The ligand transfer F* + GeCl4 → Cl* + GeFCl3, which hands Cl to the added Al atom (originally bonded to 5 F) on α-AlF3(01-12) with a single AlF3 ad-unit (cell area 1.92 nm²) was studied in ωB97M-V//r2SCAN+rVV10 (remark: r2SCAN+rVV10 missed its lab check on barriers; a higher saddle may lie on the way; a lower path may exist; the barrier may be largely the molecule's release from another site; the product has a lower form), where its overall barrier (largest rise from any state to a later one, desorption included) equals 1.47 eV.
Within HSE06-D3(BJ)//r2SCAN+rVV10, the etch step (*O)3SiCl + HF(g) + HF(g) → (*O)2SiClF + *OH + HF(g) (HF breaking the Si-O back bond, with a second HF as the proton's relay) on Cl-terminated α-cristobalite SiO2(101) (4.9 Cl nm⁻²) (in-plane cell area of 1.63 nm²) (remark: r2SCAN+rVV10 missed its lab check on barriers; a better way to the gas may need less) is found to have an overall barrier (largest rise from any state to a later one, desorption included) of 1.16 eV.
Within BEEF-vdW on rescaled rev-vdW-DF2 geometries, nitrogen in-diffusion at the stepped Ru(10-15) surface (N coverage 1.0 atoms/nm², from the most stable surface site to the most stable subsurface site up to 2.15 Å deep) (remark: the same calculation in rev-vdW-DF2 missed its lab check) is found to have an overall barrier (without zero-point energy) of 1.61 eV.
The reaction N-H* + HfI4 → N-HfI3* + HI (first ligand exchange) on β-Si3N4(0001) with 6.0 NH2 and 6.0 NH per nm² (1.50 nm² cell) was studied in ωB97M-V//r2SCAN+rVV10 (remark: r2SCAN+rVV10 missed its lab check on barriers; a lower path may exist; the path ends above the lowest product, and the step's own rise may be far lower), where its overall barrier (largest rise from any state to a later one, desorption included) equals 0.85 eV.
Within r2SCAN+rVV10 on rescaled rev-vdW-DF2 geometries, oxygen in-diffusion at the stepped Rh(211) surface (initial state: most stable surface site, final state: most stable subsurface site down to 2.15 Å, moving atom: the most weakly adsorbed of 7 O per cell (9.9 nm⁻²), others remain adsorbed) (remark: not checked against measurements; the slab may have a lower magnetic state; the saddle leads to a state with another adatom moved) is found to have an overall barrier (without zero-point energy) of 1.19 eV.
The reaction O-H* + MoO2Cl2 → O-MoO2Cl* + HCl (first ligand exchange) on amorphous HfO2 with an areal OH density of 6.7 groups/nm² (surface supercell of 1.19 nm²) was studied in HSE06-D3(BJ)//r2SCAN+rVV10 (remark: r2SCAN+rVV10 missed its lab check on barriers; one patch of a glass that a learned potential made; other bonds change too; the path ends above the lowest product, and the step's own rise may be far lower; the saddle may be that of another motion), where its overall barrier (largest rise from any state to a later one, desorption included) equals 1.14 eV.